Ru(0001), with a quarter layer of O in hcp hollows (2×2), reaction RuO4 → RuO3* + O*, 1.01 nm² cell / RPBE//r²SCAN+rVV10 (remark: not checked against measurements) / ΔEr for forming the adsorbed products from the non-interacting reactants: -1.18 eV
the reaction cyclo[CCH(O)CHCCHCH]* → CHCCHCHCCHO* on W(110) / optB88-vdW//rev-vdW-DF2 (remark: not checked against measurements) / reaction energy E_rxn, non-interacting separate adsorbates: -1.74 eV
amorphous SiO2 with 4.1×10¹⁴ OH/cm², reaction O-H* + Hf(OtBu)4 → O-Hf(OtBu)3* + tBuOH (Hf(OtBu)4 = tetrakis(tert-butoxo)hafnium) at a full inhibitor layer of butylphosphonic acid (bound by BuPO3H2 + OH* → PC4H10O3* + H2O; 3.4 per nm²), less one molecule per cell,, lateral cell area: 1.45 nm² / optB88-vdW//r²SCAN+rVV10 (remark: not checked against measurements; one patch of a glass that a learned potential made; the separated products may be too high; the slab has a lower form) / reaction energy including product desorption, relative to the separated reactants: -0.07 eV
the reaction Zn(N(CH3)2)* → Zn* + N(CH3)2* on Mo(110) / RPBE//rev-vdW-DF2 (remark: this method puts whole depositions too far uphill) / reaction energy E_rxn, non-interacting separate adsorbates: -0.41 eV